Computed values

Formula, Symmetry, Theory, Result
LaFeAl3, Pm-3m, DFT (r2SCAN), electric field gradient Vzz at Al -4.93 ×10²¹ V/m²; Al quadrupolar asymmetry parameter ηQ 0.00; magnitude of CQ(Al) 17.5 MHz; highest-frequency Al NQR line 5.24 MHz
Na3GaCr2O6, C2/m, r2SCAN+U, electric field gradient Vzz at Ga 2.25 ×10²¹ V/m²; Ga quadrupolar asymmetry parameter ηQ 0.00; magnitude of CQ(Ga) 9.30 MHz; highest-frequency Ga NQR line 4.65 MHz; electric field gradient Vzz at Cr 0.76 ×10²¹ V/m²; Cr quadrupolar asymmetry parameter ηQ 0.00